Within r2SCAN meta-GGA, orthorhombic CrNi2Pt3 intermetallic (Cmmm) is found to have a states at the Fermi level per eV per atom of its element (Cr 3d) of 0.72, a states at the Fermi level per eV per atom of its element (Ni 3d) of 1.44 and a states at the Fermi level per eV per atom of its element (Pt 5d) of 0.56.
tetragonal Sc5Mg2Pd2Au intermetallic (P4/mbm) was studied in r2SCAN meta-GGA, where its states at the Fermi level per eV per atom of its element (Sc 3d) equals 0.79, its states at the Fermi level per eV per atom of its element (Pd 4d) equals 0.044 and its states at the Fermi level per eV per atom of its element (Au 5d) equals 0.058.
Within r2SCAN meta-GGA, tetragonal MgCoPd6 intermetallic (P4/mmm) is found to have a states at the Fermi level per eV per atom of its element (Co 3d) of 1.23 and a states at the Fermi level per eV per atom of its element (Pd 4d) of 0.94.
tetragonal KRh2SbAs (I4mm) was studied in r2SCAN meta-GGA, where its states at the Fermi level per eV per atom of its element (Rh 4d) equals 0.32, its states at the Fermi level per eV per atom of its element (Sb 5s) equals 0.008, its states at the Fermi level per eV per atom of its element (Sb 5p) equals 0.39, its states at the Fermi level per eV per atom of its element (As 4s) equals 0.004 and its states at the Fermi level per eV per atom of its element (As 4p) equals 0.30.
Within r2SCAN meta-GGA, Rh2As (Pnma) is found to have a states at the Fermi level per eV per atom of its element (Rh 4d) of 0.85, a states at the Fermi level per eV per atom of its element (As 4s) of 0.035 and a states at the Fermi level per eV per atom of its element (As 4p) of 0.20.
Within r2SCAN meta-GGA, monoclinic La3Cu4Al2 intermetallic (C2/m) is found to have a states at the Fermi level per eV per atom of its element (La 5d) of 1.25, a states at the Fermi level per eV per atom of its element (La 4f) of 0.11, a states at the Fermi level per eV per atom of its element (Cu 3d) of 0.11 and a states at the Fermi level per eV per atom of its element (Al 3p) of 0.67.
Within r²SCAN+U, EuCrAmSnO6 (F-43m) is found to have a states at the Fermi level per eV per atom of its element (Eu 5d) of 0.016, a states at the Fermi level per eV per atom of its element (Eu 4f) of 5.65, a states at the Fermi level per eV per atom of its element (Cr 3d) of 0.015, a states at the Fermi level per eV per atom of its element (Am 6d) of 0.029, a states at the Fermi level per eV per atom of its element (Am 5f) of 3.69 and a states at the Fermi level per eV per atom of its element (Sn 5s) of 0.00.
Within r2SCAN meta-GGA, tetragonal Ca2Zn intermetallic (I4/mcm) is found to have a states at the Fermi level per eV per atom of its element (Ca 3d) of 0.65 and a states at the Fermi level per eV per atom of its element (Zn 3d) of 0.004.
Within r2SCAN meta-GGA, monoclinic Sc3Co2Ge4 (scandium cobalt germanide) (C2/m) is found to have a states at the Fermi level per eV per atom of its element (Sc 3d) of 0.70, a states at the Fermi level per eV per atom of its element (Co 3d) of 0.78, a states at the Fermi level per eV per atom of its element (Ge 4s) of 0.017 and a states at the Fermi level per eV per atom of its element (Ge 4p) of 0.20.
tetragonal ScRu2Sn intermetallic (P4/mmm) was studied in r2SCAN meta-GGA, where its states at the Fermi level per eV per atom of its element (Sc 3d) equals 0.21, its states at the Fermi level per eV per atom of its element (Ru 4d) equals 0.61, its states at the Fermi level per eV per atom of its element (Sn 5s) equals 0.008 and its states at the Fermi level per eV per atom of its element (Sn 5p) equals 0.16.
Within r2SCAN meta-GGA, hexagonal Gd3OsAl3Ge2 (gadolinium osmium aluminum germanide) (P-62m) is found to have a states at the Fermi level per eV per atom of its element (Gd 5d) of 0.23, a states at the Fermi level per eV per atom of its element (Gd 4f) of 0.017, a states at the Fermi level per eV per atom of its element (Os 5d) of 0.32, a states at the Fermi level per eV per atom of its element (Al 3p) of 0.17, a states at the Fermi level per eV per atom of its element (Ge 4s) of 0.002 and a states at the Fermi level per eV per atom of its element (Ge 4p) of 0.11.
Within r2SCAN meta-GGA, orthorhombic Y2Mg2Cu intermetallic (Ibam) is found to have a states at the Fermi level per eV per atom of its element (Y 4d) of 1.26 and a states at the Fermi level per eV per atom of its element (Cu 3d) of 0.059.
Within r2SCAN meta-GGA, tetragonal Ti2NbFe5B2 (titanium niobium iron boride) (P4/mbm) is found to have a states at the Fermi level per eV per atom of its element (Ti 3d) of 0.18, a states at the Fermi level per eV per atom of its element (Nb 4d) of 0.12, a states at the Fermi level per eV per atom of its element (Fe 3d) of 0.62 and a states at the Fermi level per eV per atom of its element (B 2p) of 0.078.
Within r2SCAN meta-GGA, monoclinic Ca3PdGa3 intermetallic (C2/m) is found to have a states at the Fermi level per eV per atom of its element (Ca 3d) of 0.37, a states at the Fermi level per eV per atom of its element (Pd 4d) of 0.20, a states at the Fermi level per eV per atom of its element (Ga 4s) of 0.026 and a states at the Fermi level per eV per atom of its element (Ga 4p) of 0.70.
tetragonal ZrRu2Zn intermetallic (P4/mmm) was studied in r2SCAN meta-GGA, where its states at the Fermi level per eV per atom of its element (Zr 4d) equals 0.40, its states at the Fermi level per eV per atom of its element (Ru 4d) equals 1.25 and its states at the Fermi level per eV per atom of its element (Zn 3d) equals 0.055.
cubic W3Ru intermetallic (Pm-3n) was studied in r2SCAN meta-GGA, where its states at the Fermi level per eV per atom of its element (W 5d) equals 0.86 and its states at the Fermi level per eV per atom of its element (Ru 4d) equals 1.19.
Within r2SCAN meta-GGA, Dy2Mn3Si5 (P4/mnc) is found to have a states at the Fermi level per eV per atom of its element (Dy 5d) of 0.38, a states at the Fermi level per eV per atom of its element (Mn 3d) of 0.71 and a states at the Fermi level per eV per atom of its element (Si 3p) of 0.14.
Within r2SCAN meta-GGA, orthorhombic La3Cu2Sn7 intermetallic (Cmmm) is found to have a states at the Fermi level per eV per atom of its element (La 5d) of 0.50, a states at the Fermi level per eV per atom of its element (La 4f) of 0.14, a states at the Fermi level per eV per atom of its element (Cu 3d) of 0.098, a states at the Fermi level per eV per atom of its element (Sn 5s) of 0.064 and a states at the Fermi level per eV per atom of its element (Sn 5p) of 0.31.
Within r2SCAN meta-GGA, La2Pd4AgSn3 (P-4m2) is found to have a states at the Fermi level per eV per atom of its element (La 5d) of 0.90, a states at the Fermi level per eV per atom of its element (La 4f) of 0.10, a states at the Fermi level per eV per atom of its element (Pd 4d) of 0.29, a states at the Fermi level per eV per atom of its element (Ag 4d) of 0.074, a states at the Fermi level per eV per atom of its element (Sn 5s) of 0.050 and a states at the Fermi level per eV per atom of its element (Sn 5p) of 0.67.
Within r2SCAN meta-GGA, orthorhombic Sr3CuGe2 (strontium copper germanide) (Pnma) is found to have a states at the Fermi level per eV per atom of its element (Sr 4d) of 0.31, a states at the Fermi level per eV per atom of its element (Cu 3d) of 0.24, a states at the Fermi level per eV per atom of its element (Ge 4s) of 0.010 and a states at the Fermi level per eV per atom of its element (Ge 4p) of 1.06.
hexagonal PaOsSn intermetallic (P-62m) was studied in r2SCAN meta-GGA, where its states at the Fermi level per eV per atom of its element (Pa 6d) equals 0.25, its states at the Fermi level per eV per atom of its element (Pa 5f) equals 0.63, its states at the Fermi level per eV per atom of its element (Os 5d) equals 0.098, its states at the Fermi level per eV per atom of its element (Sn 5s) equals 0.010 and its states at the Fermi level per eV per atom of its element (Sn 5p) equals 0.047.
Cr4Rh2Ir3 (C2/m) was studied in r2SCAN meta-GGA, where its states at the Fermi level per eV per atom of its element (Cr 3d) equals 0.80, its states at the Fermi level per eV per atom of its element (Rh 4d) equals 0.54 and its states at the Fermi level per eV per atom of its element (Ir 5d) equals 0.82.
Within r²SCAN+rVV10, monoclinic Sn5Te6 (tin telluride) (C2/m) is found to have a states at the Fermi level per eV per atom of its element (Sn 5s) of 0.23, a states at the Fermi level per eV per atom of its element (Sn 5p) of 0.12, a states at the Fermi level per eV per atom of its element (Te 5s) of 0.014 and a states at the Fermi level per eV per atom of its element (Te 5p) of 0.50.
tetragonal MgCoRu2C (magnesium cobalt ruthenium carbide) (P4/mmm) was studied in r2SCAN meta-GGA, where its states at the Fermi level per eV per atom of its element (Co 3d) equals 0.51, its states at the Fermi level per eV per atom of its element (Ru 4d) equals 1.25 and its states at the Fermi level per eV per atom of its element (C 2p) equals 0.092.